DFT results

formula & space group & method & width of hyperbolic range [eV] & mean interband ε2 from 800 to 2500 nm \\
\hline
Mg2ZrTi & P4mm & DFT-r2SCAN & 0.00 & 42 \\
Ag2Zn2Al & C2/c & DFT-r2SCAN & 0.00 & 13 \\
SrMgZn2 intermetallic & P6_3/mmc & DFT-r2SCAN & 0.00 & 30 \\
Mg6PdCd2 intermetallic & P-62m & DFT-r2SCAN & 0.00 & 57 \\
SrSn2Bi2 intermetallic & P2_1/m & r²SCAN+rVV10 & 0.00 & 53 \\
FeNi2Zn intermetallic & I4/mmm & DFT-r2SCAN & 0.00 & 23 \\
Ca4Mg3Au & P4/mmm & DFT-r2SCAN & 0.00 & 12 \\
YCuIn4 intermetallic & Cmcm & DFT-r2SCAN & 0.00 & 58 \\
TaNbVMo intermetallic & Imm2 & DFT-r2SCAN & 0.00 & 50 \\
Zr4PdGa intermetallic & I422 & DFT-r2SCAN & 0.00 & 57 \\
YCu4In6 intermetallic & I-42m & DFT-r2SCAN & 0.00 & 50 \\
NiPd3Al4 intermetallic & P4/mmm & DFT-r2SCAN & 0.00 & 5.7 \\
SrAu6Zn6 intermetallic & Immm & DFT-r2SCAN & 0.00 & 62 \\
Sc2Pt2Si & C2/c & DFT-r2SCAN & 0.00 & 42 \\
LaMgCu2Zn & I-4m2 & DFT-r2SCAN & 0.00 & 40 \\
Sr3Cu4 intermetallic & Cmcm & DFT-r2SCAN & 0.00 & 43 \\
AgAu4ZnAl2 intermetallic & R-3m & DFT-r2SCAN & 0.00 & 17 \\
Ca4AgAu5 & P4/mmm & DFT-r2SCAN & 0.00 & 20 \\
Ba3PdCu intermetallic & P2_1/m & DFT-r2SCAN & 0.00 & 30 \\
nickel beryllium boride Ni6Be5B & Cmmm & DFT-r2SCAN & 0.00 & 21 \\
Ba2MgAu3 intermetallic & Fmmm & DFT-r2SCAN & 0.00 & 19 \\
Y3Ni2Zn intermetallic & P4/mmm & DFT-r2SCAN & 0.00 & 31 \\
Sc6NiRh intermetallic & I4/mmm & DFT-r2SCAN & 0.00 & 32 \\
In4GaSn4 intermetallic & P2/m & DFT-r2SCAN & 0.00 & 67 \\